diffusion of the interstitial O along the Σ3 (111)[1-10] symmetric tilt grain boundary in CsCl-type IrAl by PBEsol (remark: not checked against measurements) → energy change on moving the defect from bulk IrAl to the boundary (negative if energetically favourable) -2.34 eV